Calculated properties

Compound & Symmetry & Case & Method & Result \\
\hline
WCu3As4 & Cm, no. 8 & - & r²SCAN+rVV10 & formation energy 0.01 eV/atom \\
Sc6Os7Al16(311) & Fm-3m, no. 225 & - & r2SCAN & specific surface energy 1.98 J m-2 \\
LaMoN3(201) & P4mm, no. 99 & - & r2SCAN & specific surface energy 1.23 J m-2 \\
Ca4V3O7 & Immm, no. 71 & - & r²SCAN+U & maximum magnetic moment on an individual atom 1.64 μB; magnetization 0.00 T; FM stabilisation energy against the most favourable competing order -201 meV per magnetic atom \\
MgZrSe3 & R-3 & - & r²SCAN+rVV10 & formation energy -1.47 eV/atom \\
Mg3BiAs2P & P63/mmc, no. 194 & - & PET-MAD, harmonic, on a structure that the potential relaxed and DFT didn't & lowest zone-center optical phonon frequency (MLIP, imaginary shown as negative) -46 1/cm; ML-potential frequency of the top Gamma-point phonon excluding the LO shift 407 1/cm; minimum phonon frequency over cell-doubling q-points with a machine-learned interatomic potential (negative values denote imaginary frequencies) -40 1/cm; wavenumber of the largest imaginary mode from a machine-learned force field (written as negative, 0 if absent) -46 1/cm; highest phonon wavenumber calculated with a machine-learning force field 407 1/cm \\
ScMnInBi3 & R3m, no. 160 & - & r²SCAN+rVV10 & maximum magnetic moment on an individual atom 4.28 μB; magnetization 0.28 T; modulus of the electron spin polarization P(E_F) 58 %; FM stabilisation energy against the most favourable competing order 11 meV per magnetic atom \\
NaSrP & Pnma & - & r2SCAN & modulus of rigidity (G) 29 GPa; modulus of elasticity 69 GPa \\
HfCoPd2 & P4/mmm & double counting: fixed, bands: r2scan, kelvin: 600 & r²SCAN+DMFT at 600 K with a fixed double counting, paramagnetic & energy gap from paramagnetic DMFT 0.0 eV; maximum single-axis long-lived local moment of the paramagnetic phase from DMFT 0.44 μB \\
CoMn2S3 & Cmc21 & - & r²SCAN+rVV10 & formation energy -0.88 eV/atom \\
Pt3AgO & Pmmm, no. 47 & - & r2SCAN & density ρ 16.05 g/cm³; formation energy with respect to competing phases 108 meV atom⁻¹; cohesive energy E_c 4.68 eV/atom; density of states at the Fermi level 0.95 per eV per atom \\
CrFeAs2 & Pnnm, no. 58 & - & r2SCAN & density ρ 6.66 g/cm³; formation energy with respect to competing phases 45 meV atom⁻¹; cohesive energy E_c 3.68 eV/atom; density of states at the Fermi level 0.49 per eV per atom \\